DFT results

compound  space group  case  theory  remark  electron effective mass m* [m_0]
SnGeSi2O8  P1  -  PBEsol  -  0.63
lithium aluminum selenide (LiAlSe2)  I-42d  -  HSE06  -  0.39
InGaS2  C2/m  -  LDA  -  0.16
cadmium iodide (CdI2)  P-3m1  two-dimensional (2D) nanosheet, thickness of 3 layers  r²SCAN+D3(BJ)  -  0.45
potassium lead tungsten oxide (K2PbW2O8)  R-3m  -  r²SCAN+rVV10  -  1.55
ordered Ba0.5Ca0.5As  P-6m2  -  r2SCAN  doubtful: the gap is so narrow that the bands may be inverted  0.23
MoWS3Se  P2/m  two-dimensional (2D) nanosheet, 1-layer slab  LDA  -  0.40
Pb4SnS3Se2  Cm  -  BEEF-vdW  doubtful  0.22
magnesium vanadium oxide (MgVO3)  Cmcm  -  PBEsol  doubtful  2.15
SnSi3O8  Immm  -  PBEsol  -  0.34
ordered ZnSe0.75Te0.25  I-42m  -  r2SCAN  -  0.12
CrVCl4I2  C2/m  -  r2SCAN  not the ground state  3.82